HSE06 hybrid DFT gives CsCl-type RhIn in Pm-3m (-3% biaxial strain in the (001) plane) (remark: doubtful) an E(ε) − E(0) of -1.369 meV per atom.